First-principles data

Within r²SCAN, FrCuF₃ [P4/mbm, #127] is found to have an E above hull of 10 meV atom⁻¹, a crystallographic density Dx of 6.52 g/cm^3 and an E_form (SOC) of -2.299 eV per atom.

Sr4As2N [I4/mmm] was studied in r2SCAN+rVV10, where its unscreened plasma frequency equals 2.14 eV, its rms Fermi velocity ⟨v_F²⟩^(1/2) equals 3.26 ×10⁵ m/s, its λ × ρ0 equals 36.7 ×10⁻¹⁶ Ω m², its ħω_p,min equals 1.35 eV, its largest principal value of ωp equals 2.44 eV and its figure of merit ρλ along the optimal transport axis equals 29.2 ×10⁻¹⁶ Ω m².